formula  space group  case  theory  result
Sc6Bi2SbTe3  C2/m  -4.5% biaxial strain in the (001) plane, other dimensions held  HSE12s+SOC  near-Fermi-level density of states (DOS, window half-width ≈ 0.4 eV) 0.408 states/eV per atom
Ir4SiGe  Pmn21  -  DFT (r2SCAN)  near-Fermi-level density of states (DOS, window half-width ≈ 0.4 eV) 0.482 states/eV per atom; shear modulus (VRH average) 105.8 GPa; Young's modulus (Voigt–Reuss–Hill average) 282.6 GPa; Voigt-Reuss-Hill Poisson ratio ν_VRH 0.336; isotropic aggregate VP 4.960 km/s; transverse sound velocity vt of the polycrystalline aggregate 2.468 km/s